DFT results

- •Si≡C_3 centre near the polar-face 4H-SiC/SiO2 interface, 0.8 Å into the 4H-SiC from interface 1, the Si face, (0001), of 4H-SiC against SiO2, total charge 0, reaction: Si-H + HCl → Si-Cl + H2: RPBE + transition-state theory with a kT/h prefactor (remark: one path at one site in one model; not checked against measurements) log10 of the ZPE-corrected forward rate constant in s⁻¹ at 125 °C -2.7, log10 of the ZPE-corrected forward rate constant in s⁻¹ at 400 °C 3.9, log10(k_reverse [s⁻¹]) at 125 °C, incl. ZPE -1.8, log10(k_reverse [s⁻¹]) at 400 °C, incl. ZPE 4.4